Simulation summary

Ga3Ni5Ge2 (Cmcm, orthorhombic)
functional: r2SCAN
ΔHf: -0.34 eV per atom

ordered Ta0.5Nb0.5W (P4/mmm, tetragonal)
functional: r2SCAN
ΔHf: -0.07 eV per atom

Al2Au8Mg (C2/m, monoclinic)
functional: r2SCAN
ΔHf: -0.32 eV per atom

HgTl2RbBr5 (I4/mcm, tetragonal)
functional: r2SCAN+rVV10
ΔHf: -1.06 eV per atom

Rb2PmBiS4 (P2/m)
functional: r2SCAN+rVV10
ΔHf: -1.54 eV per atom

TiCe2Rb2Se6 (C2/m, monoclinic)
functional: r2SCAN+rVV10
ΔHf: -1.74 eV per atom

C15H9BrN2O (P-1, triclinic)
functional: r2SCAN+rVV10
ΔHf: 0.03 eV per atom

Bi2AgK2Cs3 (R-3m, rhombohedral)
functional: r2SCAN+rVV10
ΔHf: -0.50 eV per atom

WRuB (Pnma)
functional: r2SCAN
ΔHf: -0.23 eV per atom

SnRhY (P-62m, hexagonal)
functional: r2SCAN
ΔHf: -0.95 eV per atom

Mn3YGe2 (P63/mmc, hexagonal)
functional: r2SCAN
ΔHf: -0.46 eV per atom

Mn5CrTi2B2 (P4/mbm, tetragonal)
functional: r2SCAN
ΔHf: -0.30 eV per atom